1. rutile manganese difluoride: PBEsol lowest optical phonon frequency at Γ (imaginary shown as negative) 52.37 cm^-1